Bi2MoO6 [I-42m] was studied in PBEsol, where its ΔH$_{f}$ equals -1.57 eV atom⁻¹.

Sn$_{3}$CaO$_{4}$ [P$\bar{6}$2c, #190] was studied in HSE06, where its calculated band-gap energy equals 2.09 eV.

GaAuLa$_{4}$ [P4/mmm, #123] was studied in MACE-MPA-0 (machine-learned potential), where its lowest zone-centre optic mode frequency (negative when imaginary) equals 32.40 cm^-1.

delta-Ni$_{2}$Al$_{3}$ [P$\bar{3}$m1, #164] (uniaxial strain ∥ [11$\bar{2}$0]: -3%) was studied in optB88-vdW, where its average DOS within approximately ±0.2 eV of the Fermi level equals 0.260 states/eV per atom.

Within PBEsol+D3(BJ), AlGa$_{2}$BSb$_{4}$ [I$\bar{4}$2m, #121] (remark: doubtful: it includes the strain energy of another functional's geometry) is found to have a ΔH$_{f}$ of 0.11 eV atom⁻¹.

Within r2SCAN, PdF$_{4}$ [Fdd2, #43] ((001) biaxial strain, ε = +2.4%) is found to have a strain perpendicular to the (001) plane of -3.096 %.

AgAuNi$_{2}$ [Fm$\bar{3}$m, #225] was studied in BEEF-vdW, where its calculated band-gap energy equals 0.00 eV.

Na$_{4}$OCl$_{2}$ [I4/mmm, #139] was studied in PBEsol, where its elastic modulus C$_{33}$ equals 60.43 GPa, its elastic modulus C$_{44}$ equals 13.50 GPa, its Poisson's ratio from the Hill-averaged bulk and shear moduli equals 0.259, its longitudinal sound velocity v$_{l}$ (polycrystalline) equals 4.933 km s⁻¹, its v$_{t}$ (polycrystal) equals 2.813 km s⁻¹ and its Debye temperature from elastic constants equals 344.1 K.

CuBa$_{2}$O$_{3}$ [Immm, #71] (uniaxial strain ∥ [001]: +0.5%) was studied in PBEsol+DMFT, where its largest screened d-shell local moment in the paramagnetic phase equals 0.053 μB, its max. d-shell μ$_{inst}$ equals 0.688 μB and its quasi-particle mass in units of the bare band mass equals 1.198.

ZnHg$_{2}$Be$_{3}$Te$_{6}$ [P3m1, #156] was studied in HSE06, where its calculated direct band gap equals 1.074 eV and its hole eff. mass (directional harmonic avg.) equals 0.307 m₀.

Within r2SCAN, AlMo$_{2}$ [P6$_{3}$/mmc, #194] is found to have a mean atomic volume of 15.2 Å³/atom.

Within r2SCAN+SOC, Pt3AuZn4 [P4/mmm] is found to have an average DOS within approximately ±0.2 eV of the Fermi level of 0.245 states/eV per atom.

RuWNbC [P$\bar{6}$m2, #187] was studied in SevenNet-l3i5 (machine-learned potential), where its mean atomic volume equals 13.5 Å³/atom.

ordered Sc$_{0.2}$Ga$_{0.8}$N [I4/m, #87] was studied in HSE06 (remark: without LO-TO splitting), where its maximum zone-center phonon frequency (no LO-TO splitting) equals 667 cm^-1.

ZrRuNiMg [F-43m] was studied in HSE06, where its elastic modulus C$_{44}$ equals 77.82 GPa, its Poisson's ratio from the Hill-averaged bulk and shear moduli equals 0.290, its longitudinal sound velocity v$_{l}$ (polycrystalline) equals 5.775 km s⁻¹, its v$_{t}$ (polycrystal) equals 3.141 km s⁻¹ and its Debye temperature from elastic constants equals 419.4 K.

Pb$_{2}$HfGeO$_{8}$ [Cmmm, #65] was studied in r2SCAN+rVV10, where its mean atomic volume equals 12.3 Å³/atom.